First-principles data

Within DFT (PBEsol), the (10-12) surface of Ti3V2N5 (space group P63/mmc) is found to have a γ_surf of 2.02 J m-2.